Within r2SCAN meta-GGA, orthorhombic K2GeAs2 (Ibam) is found to have an enthalpy of formation of -0.5 eV per atom.

CaTaO3 (R3c) was studied in DFT (PBEsol), where its frequency of the lowest Γ-point optical mode (negative values denote imaginary frequencies) equals 101.2 1/cm.

Within revTPSS, tetragonal Y2PdAg (P4/mmm) is found to have an enthalpy of formation of -0.6 eV per atom.

Within AM05, monoclinic AlNbO4 (biaxially strained by -1% in the (001) plane) is found to have a theoretical band gap of 3.6 eV.

Within HSE06+D3(BJ), ZrCl3Br (Pmn21) (on the lattice of SnCl3Br) is found to have a theoretical band gap of 5.1 eV.

Within PET-OMAD-S (machine-learned potential), tetragonal Sc4CS3 (I4/mmm) is found to have a G_VRH of 71.62 GPa, an isotropic Young's modulus in the Voigt–Reuss–Hill (VRH) scheme of 175.2 GPa, an elastic tensor component C11 of 266.0 GPa, an elastic tensor component C12 of 28.63 GPa, an elastic tensor component C13 of 31.41 GPa and an elastic tensor component C33 of 234.9 GPa.

Within DFT (PBEsol), hexagonal Ta2CdC (P63/mmc) is found to have a frequency of the lowest Γ-point optical mode (negative values denote imaginary frequencies) of 46.73 1/cm, a ρph(300 K) in the ab plane of 43.54 μΩ cm, an e-ph resistivity at 300 K (I ∥ c) of 34.18 μΩ cm, a λe-ph of 0.247 and an electron mean free path at 300 K of 8.373 nm.

rhombohedral LiSc2NbO6 (R3) (biaxially strained by +4.5% in the (0001) plane) was studied in DFT (PBEsol), where its strain energy per atom equals 41.95 meV/atom and its mean in-plane stress σ∥ (positive = tensile) equals 12.46 GPa.